DFT results

| compound | symmetry | case | functional | remark | result |
|---|---|---|---|---|---|
| TiWPt2Si4 | P4/mmm | neutral W vacancy, 32-atom cell | r2SCAN | - | mean radial displacement of the defect's first coordination shell (positive outward) -0.074 angstrom; largest atomic shift in the host crystal 0.100 angstrom |
| Zr₃Co₂PdAl₃(101̄0) | No. 189 | 12.0 Å thick layer | vdW-DF-cx | doubtful: it includes the strain energy of another functional's geometry | E_surf 2.54 J m-2 |
| Ba5InAl5 | P-6m2 | - | r2SCAN | - | a-axis length 6.095 angstrom; cell length c 11.32 angstrom |
| Sr₃RhIn₃Sn₂ | No. 189 | - | r2SCAN | - | atomic volume 27.6 Å3/atom |
| In₂SeS | No. 31 | two-dimensional crystal, 3L | LDA | - | conduction band minimum below the vacuum level 5.05 eV |
| calcite-type AlBO₃ | - | Ni_Al defect, sublattice concentration 1/8 | r2SCAN | - | total spin moment ms of the cell 3 Bohr magnetons; largest on-site spin moment 1.991 Bohr magnetons |
| YInSe₃ | No. 148 | Vac_Se⁰ defect, supercell of 30 atoms | r2SCAN | - | mean radial displacement of the defect's first coordination shell (positive outward) -0.112 angstrom; largest atomic shift in the host crystal 1.123 angstrom |
| CrMnAl | No. 107 | vanadium atom occupying a chromium lattice site, sublattice concentration 1/9 | PET-OMat-S (machine-learned potential) | - | substitution energy -0.22 eV |
| Cs₂TlAs(010) | No. 11 | 5.0 Å thick layer | HSE06 | - | conduction band minimum below the vacuum level 0.87 eV |
| TaMoSi₂C₄ | No. 156 | - | PBEsol | - | a-axis length 3.134 angstrom; cell length c 11.01 angstrom |
| Pt₃Au(110) | No. 47 | 4.6 Å thick layer | HSE06 | - | calculated band-gap energy 0.00 eV |
| SrAlNbO5 | C2/c | Sn substituting for Nb, 1 in 4 | DD-RSH-CAM | - | total spin moment ms of the cell 1 Bohr magnetons |